Simulation summary

NiAs-type SnCu [#194], point defect Ag_Sn, site fraction 1/16
functional: DFT (PBEsol)
density of states within about 0.4 eV of the Fermi level: 0.319 states/eV per atom

hexagonal LaBr3 [P63/m], (0001) surface, 15.6 Å film
functional: DFT-LDA
electron affinity: 3.39 eV

ZrCoGe(001) slab [#129], 6.4 Å thin film
functional: r²SCAN+SOC
magnetic moment: 0.33 μB/atom

SrIr2Ge2 [#139], point defect Pt_Ir, site fraction 1/10
functional: DFT (PBEsol)
substitution energy: -0.23 eV

TaSnSe4 [#12], two-dimensional crystal, 2L
functional: DFT-LDA
remark: doubtful
work function: 5.57 eV

Mn2ZrWO8(010) slab [#65], 10.5 Å thin film
functional: DFT (PBEsol)
remark: not the ground state
magnetic moment: 0.67 μB/atom

MgSiO3 post-perovskite [#63], point defect Nb_Si, site fraction 1/12
functional: HSE06 hybrid DFT
calculated widest gap near the Fermi level: 2.617 eV
calculated gap between filled and empty levels: 2.434 eV
net spin moment of the cell: 1 μB
experiment: undoped MgSiO3 (enstatite, Pbca): band gap = 8.8 eV (300 K, normal-incidence specular reflectance)

MgLaAu4Zn2 [#166]
functional: PET-MAD-S 1.6 (machine-learned potential)
bulk modulus: 83 GPa